Computed values

Ca2MgCu4 intermetallic (I4/mcm), (101) facet, 15.0 Å thick film / WC / average DOS within approximately ±0.2 eV of the Fermi level: 0.456 states/eV per atom
Hf2VTe6 (C2/m), sheet, 2 layers / r²SCAN+D3(BJ) / spin polarization P close to the Fermi level: 53.21 % / largest atomic spin magnetic moment: 1.925 μ_B
Ge2 Sn1 Te4 (C2/m) / DFT-PBEsol (remark: without LO-TO splitting) / highest phonon wavenumber at q = 0 (without LO–TO splitting): 196 cm⁻¹
Bi4 Sb2 Se4 Te5 (Cm), two-dimensional crystal, layer count 1 / HSE06+D3 / theoretical band-gap energy: 1.09 eV
Nb3WMo8 intermetallic (Immm), (001) facet, 4.7 Å thick film / HSEsol / vacuum work function: 3.84 eV
Mo4S7Te (Cm), neutral Te interstitial, 24-atom cell / MS-B86bl (remark: doubtful: the cells may differ in a second way, such as a distortion that only some of them made, so their differences needn't come from the stated change) / theoretical energy gap between occupied and unoccupied states: 0.000 eV
Fe1 Sb3 Se2 Te2 Y8 (C2/m) / SevenNet-l3i5 (machine-learned potential) / enthalpy of formation: -1.21 eV atom⁻¹
YZnGa2 intermetallic (P4/mmm), neutral Y vacancy (V(Y)), 32 atoms per supercell / DFT-HSE06 / average DOS within approximately ±0.4 eV of the Fermi level: 0.319 states/eV per atom
Au6Ag2Ge (gold silver germanide) (Cmmm), neutral Ag-on-Au antisite (Ag(Au)) (next to 2 Ag, 7 Au and 2 Ge), pure-element reservoirs, 27-atom supercell / r²SCAN+SOC (remark: doubtful: the cells may differ in a second way, such as a distortion that only some of them made, so their differences needn't come from the stated change) / defect formation enthalpy ΔH_f: -0.18 eV
Zr3S2Se4 (C2/m), sheet, 3 layers / GLLB-SC / hole conductivity effective mass (directional harmonic mean): 0.242 m_e
Ag1 Br3 Cl1 Rb2 (Amm2), neutral Rb vacancy (V(Rb)), 28 atoms per supercell / AM05 / average DOS within approximately ±0.4 eV of the Fermi level: 0.357 states/eV per atom
NbCu2 intermetallic, (110)-oriented slab, thickness ≈ 10 Å, indexed as {100} in the underlying cubic cell / DFT-r2SCAN / vacuum work function: 4.25 eV
Al7 As2 P4 Sb1 (R3m), neutral P vacancy (V(P)) (site 3 of 4), pure-element reservoirs, 56-atom supercell / DFT (LDA) (remark: doubtful: it includes the strain energy of another functional's geometry) / defect formation enthalpy ΔH_f: 3.99 eV
ordered In0.625Ga0.375P (P1), substitutional Sn impurity at the In site (Sn(In)) (site 1 of 5), substitution level 1/10 / optB88-vdW (remark: doubtful: it includes the strain energy of another functional's geometry) / substitutional energy: 1.12 eV
Zr3Ti2Zn (P4/mmm) / DFT-r2SCAN / enthalpy of formation: -0.05 eV atom⁻¹
As1 Cu2 Sb1 Sr1 (P4/nmm), substitutional Sn impurity at the Sb site (Sn(Sb)), substitution level 1/8 / DFT-r2SCAN / average DOS within approximately ±0.4 eV of the Fermi level: 0.341 states/eV per atom